Q: What does PBEsol+SOC give for hcp cobalt metal(0001) surface (space group No. 194) (t_film = 6.0 Å)?
A: The density of states within about 0.2 eV of the Fermi energy is 1.120 states/eV per atom, the largest atomic spin magnetic moment is 1.650 μB and the magnitude of the largest atomic orbital magnetic moment is 0.082 μB.